DFT results

The Se_Cl defect in VOCl [Pmmn] (under +1.5% of biaxial strain in the (001) plane, 25% Se) was studied in LDA+U, where its net spin moment of the cell equals 7 μB.
The Rh_Sc^0 defect in perovskite-type ScRh3B (40-atom cell, from the pure elements) was studied in rSCAN (remark: doubtful: it includes the strain energy of another functional's geometry), where its formation energy equals 5.8 eV.
Within r2SCAN+rVV10, the (010) WMo2 surface [Cmmm] (19.8 Å film) is found to have a work function of 4.8 eV.
the (11-20) InGaAsBi surface [R3m] (6.7 Å film) was studied in GGA-PBE, where its mean distance to the nearest neighbour equals 2.608 Å, its distance between the film's outermost nuclei equals 5.107 Å and its shortest distance between two atoms equals 2.465 Å.
SnPtS4 [P2/m] was studied in r2SCAN+rVV10, where its hole mass (harmonic mean over directions) equals 0.505 m_e.
Within HSE06@PBE, the (100) Cd3SeTe2 surface [Imm2] (9.0 Å film) is found to have an ionization energy of 5.8 eV.
The V_Ru^0 defect (next to 8 Ru) in Ru3Al [Fm-3m] (32-atom cell) was studied in r²SCAN, where its density of states within about 0.4 eV of the Fermi level equals 1.099 states/eV per atom.
Sn2SiGeO8 [Immm] was studied in r²SCAN, where its volume equals 10 Å³ per atom.
Within PBE0@PBE, La substituting for Zr in Mg2Zr3O8 [P63mc] (1 in 6) is found to have a calculated widest gap near the Fermi level of 3.467 eV, a calculated gap between filled and empty levels of 2.537 eV, a net spin moment of the cell of 1 μB and a largest spin moment on one atom of 0.262 μB.
V substituting for W in WMo2Si6 [C222] (1 in 4) was studied in GGA-PBE, where its calculated gap between filled and empty levels equals 0.000 eV.
Within DFT-LDA, the V_O^0 defect (next to 6 Mg) in MgCdZnO3 [P-3m1] (48-atom cell) is found to have a calculated gap between filled and empty levels of 0.000 eV.
Within r²SCAN, the V_Si^0 defect (site 3 of 3) in NbSi3C4 [P3m1] (32-atom cell) is found to have a density of states within about 0.4 eV of the Fermi level of 0.261 states/eV per atom.